DFT results

At the r2SCAN meta-GGA level, near-interface H interstitial in GeO₂/Ge(110) (4.8 Å into the amorphous GeO2 from interface 2, bonded to 1 O at charge +1, bonded to 1 O at charge -1) (remark: one site in one model; shallow levels aren't counted; its depth differs with its charge) shows a stable charge across the gap of Ge of 1 e.
According to r2SCAN meta-GGA, AlAs (space group F-43m) doped with 3.4×10²⁰ cm⁻³ S occupying 1.56% of the As sublattice (periodic array of neutral dopants, at the undoped r2SCAN lattice, no spin-orbit coupling) (remark: not checked against measurements) has a Fermi level above the conduction band edge (undoped host with as many electrons in jellium) of 0.219 eV.
At the unimolecular rate theory on ωB97M-V//PBE0-D3(BJ) level, gaseous BH2N(C(CH3)(NCH3))(CH3) (10 Pa in 100 Pa of N2) (remark: this method missed its lab check on main-group rates; faster routes may be missing) shows a log10 of an upper bound on the total one-step unimolecular decomposition rate in s⁻¹ (100 °C) of -18.6, a log10 of an upper bound on the total one-step unimolecular decomposition rate in s⁻¹ (200 °C) of -10.7, a log10 of an upper bound on the total one-step unimolecular decomposition rate in s⁻¹ (300 °C) of -5.6 and a log10 of an upper bound on the total one-step unimolecular decomposition rate in s⁻¹ (400 °C) of -2.0.
At the rev-vdW-DF2 level, (CH₃)₂NNH₂ adsorbed on a (111) iridium surface already carrying 1.9 ethylcyclopentadienyl ligands per square nanometer (1.61 nm² cell) shows a shortest bond from adsorbate N to surface Ir of 2.19 Å, a C-N bond length within the adsorbate of 1.45 Å and a N-N bond length within the adsorbate of 1.45 Å.
At the DFT (PBEsol) level, migration of Pt atoms through the bulk ruthenium lattice (remark: the same calculation in r2SCAN missed its lab check) shows an energy of the substitutional Pt above the most stable state of Pt there of 0.00 eV and an energy of the pair of substitutional Pt and a vacancy on Ru sites above the most stable state of Pt there of 2.83 eV.
According to r2SCAN ΔSCF on HSE06 geometries, an N atom (bonded to 1 C at 1.56 Å and 2 Si at 1.77 to 1.80 Å; bonded to the added C; 1.1 Å into the 4H-SiC from the interface) at C on Si's site (charge 0; 2.3 Å into the 4H-SiC from the interface) in a stack of nitrided SiO₂ layer on (11-20)-oriented 4H-SiC (remark: atoms' shifts narrowly missed their lab check; one small model of the interface) has a core-level N 1s binding energy (from the valence band maximum of 4H-SiC, calibrated to one measured line) of 396.86 eV.
According to r2SCAN meta-GGA, an O atom (bonded to 2 In and 1 Zn; 2.96 Å from the defect) at an O vacancy holding one H (charge +1; as H on metal; the missing O was bonded to 3 In and 1 Zn; nearest metals In at 2.1 Å, In at 2.2 Å, Zn at 2.6 Å, In at 2.7 Å and Zn at 2.9 Å) in amorphous In-Ga-Zn-O (In:Ga:Zn = 3:1:1) (remark: such values missed their lab check; a learned potential made the glass) has a quadrupole coupling C_Q of ¹⁷O of 4.46 MHz and a field-gradient asymmetry η of 0.81.
At the optB86b-vdW on r2SCAN geometries level, Co migration by the vacancy mechanism in ZrSi2 (space group Cmcm) (on Si's site, paired with a vacancy of Si, axes c < a < b) (remark: the same calculation in r2SCAN missed its lab check) shows an activation energy of diffusion at a fixed vacancy concentration of 1.25 eV.
According to RPBE on r2SCAN geometries, interstitial V in Ti2AlN (space group P63/mmc) has a magnetic moment of V of 0.85 μB.
According to r2SCAN+rVV10, Zn₀.₆₇Mg₀.₃₃O in the flat-layer P6_3/mmc-type hexagonal structure (planarity imposed), 4.17% of cation sites occupied by Be (stress-free, one quasi-random Zn30Mg16Be2O48 cell) has a mean Bader charge of Zn of 1.30 e, a mean Bader charge of Mg of 1.74 e, a mean Bader charge of Be of 1.77 e and a mean Bader charge of O of -1.47 e.
According to DD-RSH-CAM, Ru on Cd's site in zinc-blende CdTe (space group F-43m) has a lowest stable charge of -1 e.
At the HSE06 on r2SCAN geometries level, a Zn atom (neighbours O at 1.94, 1.96 and 2.02 Å; H at 1.69 Å; nearest metal Ga at 3.08 Å; 1.69 Å from the defect) at an O vacancy holding one H (charge 0; as H on metal; the missing O was bonded to 1 In, 1 Ga and 1 Zn; nearest metals Ga at 1.9 Å, Zn at 2.0 Å, In at 2.1 Å, In at 3.2 Å and In at 3.2 Å) in amorphous In-Ga-Zn-O (In:Ga:Zn = 2:3:1) (remark: a learned potential made the glass; it may ionize in a larger cell; this form is never the stable one in HSE06) shows a net s spin on the atom (in its PAW sphere) of 0.010 electrons, a net p spin on the atom (in its PAW sphere) of 0.009 electrons and a net d spin on the atom (in its PAW sphere) of 0.003 electrons.
According to r2SCAN with semicore states, a Zn atom (bonded to 4 O at 1.87 to 2.29 Å) in amorphous In-Ga-Zn-O (In:Ga:Zn = 1:3:6) (defect-free, quenched sample 5) (remark: such values missed their lab check; a learned potential made the glass) has a quadrupole coupling C_Q of ⁶⁷Zn of 36.5 MHz.
According to r2SCAN meta-GGA, a Zn atom (bonded to 3 O and 1 H; to 5 O without the defect; 1.70 Å from the defect) at an O vacancy with one H 2.5 Å away (charge -1; as H on metal; the missing O was bonded to 1 In and 3 Zn; the metals nearest to the vacant site are Zn at 1.5 Å, Zn at 1.7 Å, In at 2.1 Å, Zn at 2.1 Å and Zn at 3.1 Å) in amorphous In-Zn mixed oxide with a molar In-to-Zn ratio of 1:3 (remark: not checked against measurements; a learned potential made the glass; it may ionize in a larger cell; metals trap two of the electrons, and in HSE06 such forms are almost never as stable as charge +1; without the cell's charged background, about 0.2 eV higher per unit of positive charge; with the core hole its sign may differ) has an initial-state Zn 1s binding-energy shift (relative to its element's mean in the defect-free film) of 0.50 eV and an initial-state Zn 1s binding-energy shift (relative to the same atom without the defect) of 0.14 eV.
According to r2SCAN+rVV10, AlN(10-10) with Al–F and N–H capping, one per top atom, after 3.2 N per nm² have each given way to 3 F (0.93 nm² cell) (remark: a rebuilt layer, which a real surface needn't reach) has a shift of the vacuum level from the unmodified surface (against the potential deep in the slab) of 0.94 eV.
At the LAK with a full core hole on r2SCAN geometries level, an O atom (neighbours Ga at 2.10 Å (which has 5 O), In at 2.20 Å (5 O), In at 2.21 Å (5 O), In at 2.21 Å (6 O)) in amorphous In-Ga mixed oxide with a molar In-to-Ga ratio of 3:1 (defect-free, quenched sample 8, 1 eV broadening, energy scale calibrated to ZnO's measured peak) (remark: such values missed their lab check; a learned potential made the glass) shows an onset of the O K-edge absorption (where the cross-section reaches 0.25 Mb) of 532.03 eV, a centroid of the O K-edge absorption (over 528 to 548 eV) of 538.29 eV, a peak energy of the O K-edge absorption (1st of 2 peaks) of 533.8 eV and a peak energy of the O K-edge absorption (2nd of 2 peaks) of 539.4 eV.
At the r2SCAN+rVV10 level, the reaction O-GeCl3* + NH3 → O-GeCl2(NH2)* + HCl (co-reactant's ligand exchange; following O-H* + GeCl4 → O-GeCl3* + HCl; the grafted Ge is bonded to one O of the surface) on hydroxylated α-cristobalite SiO₂(101) (single silanols, 4.9 OH/nm²) (1.63 nm² cell) shows a zero-point correction to the activation barrier (from the adsorbed state) of -0.22 eV, a zero-point correction to the transition-state energy (relative to the separated reactants) of -0.07 eV, a zero-point correction to the adsorption energy before reaction of 0.15 eV and a zero-point correction to the reaction energy (from the separated reactants to the separated products) of -0.04 eV.
At the HSE06 on r2SCAN+rVV10 geometries level, scandium-doped HfO₂, antipolar orthorhombic phase (Pbca), 12.5% of cation sites doped, 3.12% of oxygen sites vacant as compensation (clamped to the polar phase's (111) plane at -2% biaxial strain, in its own lowest orientation, one quasi-random Hf28Sc4O62 cell) (remark: not checked against measurements) shows a highest filled level relative to the polar Pca21 film's (aligned at the anions) of -0.11 eV and a lowest empty level relative to the polar Pca21 film's (aligned at the anions) of -0.19 eV.
At the HSE06 hybrid DFT level, C incorporated on the O sublattice in magnesium monoxide (space group Fm-3m) (net spin 2 μB at charge 0 and 1 μB at charge -1) shows a mass-weighted displacement ΔQ between the charge states (0/-1) of 1.39 amu^½ Å and a largest displacement of an atom between the charge states (0/-1) of 0.10 Å.
At the RPBE//r2SCAN+rVV10 level, initially bare NbN(100), after replacing 2.6 N per nm² by 3 Cl each (0.78 nm² cell) shows a work function of 5.71 eV and a change in work function from the unmodified surface of 2.71 eV.
At the HSE06 on r2SCAN geometries level, an O atom (bonded to 1 In and 3 Zn; 3.68 Å from the defect) at interstitial H (charge -1; as H on metal; nearest metals Zn at 1.6 Å, Zn at 1.7 Å, Ga at 2.5 Å, Zn at 2.5 Å and Ga at 3.0 Å) in amorphous In-Ga-Zn oxide (In:Ga:Zn = 2:1:3) (remark: such values missed their lab check; a learned potential made the glass; usually not the lowest form at this charge) shows a quadrupole coupling C_Q of ¹⁷O of 1.99 MHz.
At the r2SCAN with semicore states level, an O atom (bonded to 3 In and 1 Ga at 1.88 to 2.53 Å) in amorphous In-Ga-Zn-O (In:Ga:Zn = 3:2:1) (defect-free, quenched sample 4) (remark: such values missed their lab check; a learned potential made the glass) shows a quadrupole coupling C_Q of ¹⁷O of 2.06 MHz.
According to r2SCAN meta-GGA, Si on Zn's site next to Sn on Zn's site in wurtzite ZnO (space group P63mc) (charge +2, Cs symmetry, local vibrational mode: the 6th highest of 6, mostly of atoms other than the defect's Si, in a phonon gap) (remark: its lab check passed, but had no case like this) has an isotope shift of the harmonic wavenumber (³⁰Si in place of ²⁸Si at the defect's Si) of -0.9 cm-1.
At the RPBE level, a single Ag adatom at a B step (with a triangular microfacet) of Mg(0001) (remark: the same calculation in r2SCAN+rVV10 missed its lab check on metal adatoms; the adatom is metastable, as it's lower once it enters or rearranges the surface) shows an adsorption energy at the step's foot, from the free atom (negative if bound) of -2.279 eV.
According to LAK on r2SCAN geometries, an O atom (bonded to 2 Ga and 1 Zn; 3.94 Å from the defect) at an O vacancy (charge 0; the missing O was bonded to 3 Ga and 1 Zn; nearest metals Ga at 1.4 Å, Ga at 1.8 Å, Zn at 2.6 Å, Ga at 2.8 Å and Ga at 3.5 Å) in amorphous Ga-Zn mixed oxide with a molar Ga-to-Zn ratio of 5:1 (remark: such values missed their lab check; a learned potential made the glass; includes a lasting rearrangement of the glass) has a quadrupole coupling C_Q of ¹⁷O of -4.85 MHz.
At the r2SCAN+rVV10 level, a shorted Pt(111)/w-Al₀.₆₇Sc₀.₃₃N(0001)/Au(111) stack, listed bottom/film/top (8 cation planes thick, ordered alloy with zigzag chains of the rarer cation, fcc Pt and fcc Au strained to fit the film, abrupt single-domain model, polarized toward the top interface, planes counted from the interface that the polarization points away from) (remark: not checked against measurements) shows a mean cation Bader charge in cation plane 1 of 2.24 e, a mean cation Bader charge in cation plane 2 of 2.24 e, a mean cation Bader charge in cation plane 3 of 2.24 e, a mean cation Bader charge in cation plane 4 of 2.24 e, a mean cation Bader charge in cation plane 5 of 2.24 e and a mean cation Bader charge in cation plane 6 of 2.24 e.
At the rev-vdW-DF2 level, SnSSe (Se-Sn-S from the top) on PtSe₂ in the AbC BcA stacking (sites lettered from the bottom, anions in capitals, strained to a common lattice) (remark: not checked against measurements) shows a valence band maximum relative to the vacuum above of -5.572 eV and a conduction band minimum relative to the vacuum above of -5.298 eV.
According to DFT-LDA, wurtzite AlN alloyed with Zn and Ti at 16.7% and 16.7% of the cation sites, respectively ((0001) film at -3% biaxial strain, one quasi-random Al32Zn8Ti8N48 cell, uniform polarization reversal through the layered hexagonal structure) (remark: the same calculation in r2SCAN+rVV10 missed its lab check; real films switch at far lower fields) has an intrinsic coercive field from the path's steepest slope (forward) of 43.2 MV/cm and an intrinsic coercive field from the path's steepest slope (backward) of 41.5 MV/cm.
According to HSE06 hybrid DFT, Fe on Ga's site with added H near the interface of Al2O3 on GaN(0001) (3.4 Å into the GaN from interface 1, the Ga face, (0001), of GaN against Al2O3) (remark: one site in one model; shallow levels aren't counted; the passivant doesn't stay bonded at the defect; its depth differs with its charge) has a stable charge with the Fermi level at the VBM of GaN of 1 e and a stable charge with the Fermi level at the CBM of GaN of 0.00 e.
At the HSE06 hybrid DFT level, a Ga dangling bond with three N back-bonds plus an added O atom near the interface between SiO₂ and the polar faces of Al₀.₂₅Ga₀.₇₅N (0.6 Å into the Al0.25Ga0.75N from interface 1, the metal face, (0001), of Al0.25Ga0.75N against SiO2) (remark: one site in one model; the passivant also bonds to other atoms) shows a net spin moment (charge state 0) of 1 μB, a length of the O atom's shortest bond, to Al (charge state 0) of 1.886 Å, an intrinsic atomic orbital (IAO) charge of the O atom (charge state 0) of -0.57 e and a largest Hirshfeld spin of one atom, on O (charge state 0) of 0.62 μB.
At the TASK on r2SCAN geometries level, ZnSe (space group F-43m) doped with 6.9×10²⁰ cm⁻³ Na occupying 3.12% of the Zn sublattice (periodic array of neutral dopants, at the undoped r2SCAN lattice, no spin-orbit coupling) (remark: not checked against measurements) shows a Fermi level below the valence band edge (undoped host with as many holes in rigid bands) of 0.145 eV and a density of states at the Fermi level (undoped host with as many holes in rigid bands) of 7.2e+21 per eV per cm³.
According to r2SCAN+rVV10//rev-vdW-DF2, the reaction Mo((CH3)3CN)2(N(CH3)2)2* → Mo((CH3)3CN)2(N(CH3)2)* + N(CH3)2* on Si-terminated Mo3Si(110) (remark: the same calculation in rev-vdW-DF2 missed its lab check; the barrier may be far too high, as the path may not begin at the reactant's lowest pose) has an activation barrier from the adsorbed reactant of 1.03 eV.